First-principles data

[PET-OMAD-S (machine-learned potential)] GePb4C (space group P3m1): E_form = 0.57 eV atom⁻¹
[PBE] Cr4OTe3Cl4 (space group Pmm2): DOS near EF (about ±0.4 eV) = 0.396 states/eV per atom, degree of spin polarisation around EF = 76.38 %, largest local magnetic moment (spin contribution) = 3.803 μ_B
[PBEsol] La2ScFeO6 (space group P4/mmm): E_form = -2.95 eV atom⁻¹
[r2SCAN] ZrSiC2 (space group P3m1), +0.8% biaxial strain in the (0001) plane: hole eff. mass (directional harmonic avg.) = 1.287 m₀, E_strain = 1.752 meV atom⁻¹, average in-plane stress (tensile positive) = 2.597 GPa
[GFN1-xTB (tight binding)] Ga3P2As (space group Cc), (001) plane strained biaxially by -2%: E_strain = 8.316 meV atom⁻¹, average in-plane stress (tensile positive) = -3.008 GPa
[PET-OMAD-S (machine-learned potential)] WVN2 (space group Pmm2): lowest ω_opt(Γ) (< 0 if imaginary) = 200.3 cm^-1
[EAM (force field)] Mo6Al7 (space group R-3m) (remark: doubtful: it relaxed to a cell whose proportions differ from the given one's by over 8%): polycrystalline shear modulus in the Voigt-Reuss-Hill approximation = 68.03 GPa, polycrystalline Young's modulus (Hill) = 179.5 GPa, stiffness matrix element C11 = 268.7 GPa, stiffness matrix element C12 = 127.5 GPa, stiffness matrix element C13 = 109.4 GPa, stiffness matrix element C33 = 264.2 GPa
[PBE+D3(BJ)] MoWSe4 (space group P-3m1): volume per atom = 19.8 Å^3/atom
[PBEsol] PbGe2SiO8 (space group Cmm2): hole eff. mass (directional harmonic avg.) = 1.444 m₀, polycrystalline shear modulus in the Voigt-Reuss-Hill approximation = 106.3 GPa, polycrystalline Young's modulus (Hill) = 273.4 GPa
[LDA] copper monoxide (space group P63mc), at a pressure of 2.5 GPa: DOS near EF (about ±0.2 eV) = 1.056 states/eV per atom, Fermi velocity averaged over the Fermi surface = 2.387 10⁵ m/s
[PBEsol+D3(BJ)] In2SeS (space group P-3m1), (0001) plane strained biaxially by -0.5%: me* = 0.09 m₀
[r²SCAN+rVV10] MnCdC2O6 (space group R-3) (remark: doubtful: it includes the strain energy of another functional's geometry): E_form = -1.69 eV atom⁻¹
[PET-MAD-S 1.6 (machine-learned potential)] GaAlNAs (space group P3m1), -1.6% biaxial strain in the (0001) plane: volume per atom = 15.7 Å^3/atom
[PBEsol] Pd4Ni3 (space group R-3m): volume per atom = 13.0 Å^3/atom
[PBE] NaAl2P (space group P6222): DOS near EF (about ±0.4 eV) = 0.296 states/eV per atom
[GFN1-xTB (tight binding)] Ge3Si13 (space group Pm), +1.5% (001) biaxial strain, out-of-plane dimension fixed: computed Eg^dir = 0.421 eV